First-principles data

the interface of GaAs0.25P0.75 with GaAs0.9375Sb0.0625, coherently strained to (001)-oriented GaAs0.375P0.625 was studied in HSE06 + SOC, where its barrier height for electrons going from the first layer to the second layer equals -0.190 eV, its barrier height for holes going from the first layer to the second layer equals -0.584 eV, its calculated E_g(first layer) equals 2.023 eV and its calculated E_g(second layer) equals 1.249 eV.

Within a dielectric-dependent hybrid + SOC, the interface of β-Al0.25In0.5Ga1.25O3 with β-Ga2O3, coherently strained to (010)-oriented β-Ga2O3 (remark: this method failed a lab check: barrier for holes) is found to have a barrier height for holes going from the first layer to the second layer of 0.153 eV.

MoIr on GaAs(001) was studied in r2SCAN with HSE06 band edges (remark: this method failed its lab check), where its n-type Schottky barrier equals 0.74 eV and its p-type Schottky barrier equals 0.48 eV.

the interface of β-AlIn0.5Ga0.5O3 with β-Ga2O3, coherently strained to (010)-oriented β-Ga2O3 was studied in a dielectric-dependent hybrid + SOC, where its barrier height for electrons going from the first layer to the second layer equals -0.061 eV, its calculated E_g(first layer) equals 5.138 eV and its calculated E_g(second layer) equals 5.041 eV.

a tetragonal Pt2Si(112) contact to tetragonal AlGaAs2(100) [zincblende (110)] was studied in r2SCAN+rVV10 with HSE06 band edges (remark: this method failed a lab check: a barrier's change between two metals on one substrate), where its n-type Schottky barrier equals 0.98 eV and its p-type Schottky barrier equals 0.77 eV.

R-3m Ba2PCl(10-11) on Pnma Cs2S(001) was studied in r2SCAN+rVV10 with HSE06 band edges, where its barrier height for holes going from the film to the substrate equals 0.72 eV and its barrier height for electrons going from the substrate to the film equals -0.68 eV.

the interface of In0.4375Ga0.5625As0.25P0.75 with In0.3125Ga0.6875As, coherently strained to (001)-oriented InP was studied in HSE06 + SOC, where its barrier height for electrons going from the first layer to the second layer equals -0.357 eV, its barrier height for holes going from the first layer to the second layer equals -0.217 eV, its calculated E_g(first layer) equals 1.162 eV and its calculated E_g(second layer) equals 0.589 eV.

Within r2SCAN+rVV10 with HSE06 band edges, the Pd(001)/rhombohedral perovskite-type LaAlO3(10−14) interface is found to have an n-type Schottky barrier of 2.22 eV.

Nb3Au on ZnO(10-10) was studied in r2SCAN meta-GGA, where its interfacial energy γ equals 0.65 J/m2.

Within r2SCAN+rVV10 with HSE06 band edges, cubic GaSb(110) on cubic CdSe(110), coincidence cell 2 (remark: this method missed its lab check) is found to have a barrier height for holes going from the film to the substrate of 1.49 eV and a barrier height for electrons going from the substrate to the film of 0.71 eV.

R-3c Ti2O3(01-12) on F-43m GaP(110) was studied in r2SCAN+rVV10 (remark: this method failed a lab check: work of separation), where its ideal work of separation equals 0.81 J/m2.

P63cm GdInO3(11-20) on Pnma LaYO3(110) was studied in r2SCAN+rVV10 with HSE06 band edges (remark: 4f levels left out), where its barrier height for holes going from the film to the substrate equals -0.08 eV and its barrier height for electrons going from the substrate to the film equals -2.90 eV.

Within r2SCAN meta-GGA, LaRu2 on AlGaAs2(001) is found to have an interfacial energy γ of -1.25 J/m2.

Within r2SCAN with HSE06's opening, amorphous SiO2/largely crystalline HfO2 with an oxide layer whose cations are 50% Mg and 50% Y (remark: a learned potential made the glass) is found to have a calculated energy gap of the slab of 4.979 eV.

Within r2SCAN+rVV10 with HSE06 band edges, a hexagonal TaSi2(0001) contact to β-TeO3(0001) (remark: this method failed a lab check: a barrier's change between two metals on one substrate) is found to have an n-type Schottky barrier of -0.30 eV and a p-type Schottky barrier of 3.44 eV.

Within r2SCAN+rVV10 with HSE06 band edges, I4/mmm HfH2(101) on P41212 TeO2(101) (remark: this method failed a lab check: a barrier's change between two metals on one substrate) is found to have an n-type Schottky barrier of 1.06 eV and a p-type Schottky barrier of 3.07 eV.

tetragonal MgSiAs2(110) on tetragonal CuAlSe2(110) was studied in r2SCAN+rVV10 (remark: this method missed its lab check), where its barrier height for holes going from the film to the substrate equals -0.29 eV and its barrier height for electrons going from the substrate to the film equals -0.37 eV.

cubic AlP(110) on cubic Si(110) was studied in HSE06 hybrid DFT (remark: this method missed its lab check), where its barrier height for electrons going from the substrate to the film equals 0.03 eV.

a cubic SrHg(110) contact to tetragonal HgCdTe2(100) [zincblende (110)] was studied in r2SCAN+rVV10 with HSE06 band edges (remark: this method failed a lab check: a barrier's change between two metals on one substrate), where its n-type Schottky barrier equals -0.08 eV and its p-type Schottky barrier equals 0.51 eV.

the interface of β-Al0.75Ga1.25O3 with β-Al0.5In0.25Ga1.25O3, coherently strained to (001)-oriented β-Al0.75Ga1.25O3 was studied in a dielectric-dependent hybrid + SOC (remark: this method failed a lab check: barrier for holes), where its barrier height for holes going from the first layer to the second layer equals -0.161 eV.

amorphous Y2Zr2O7 on Ge was studied in dielectric-dependent PBE0 (remark: a learned potential made the glass; this method failed its lab check), where its calculated gate dielectric bandgap equals 5.727 eV.

Within r2SCAN meta-GGA, the a-Sr0.6Ta0.4O1.6/Si interface (remark: a learned potential made the glass; this method failed its lab check) is found to have a gate insulator density ρ_ins of 5.596 g/cc and an electronic contribution to the insulator's dielectric constant of 3.178.

Within r2SCAN+rVV10 with HSE06 band edges, a tetragonal HfH2(101) contact to orthorhombic LaInO3(110) (remark: this method failed a lab check: a barrier's change between two metals on one substrate) is found to have an n-type Schottky barrier of 1.03 eV and a p-type Schottky barrier of 3.32 eV.

Within r2SCAN meta-GGA, the crystalline Ta3ZrN4/a-HfO2 interface, with 7 O/nm² at the interface (remark: a learned potential made the glass; this method failed its lab check) is found to have an effective workfunction Φ_eff of 4.548 eV.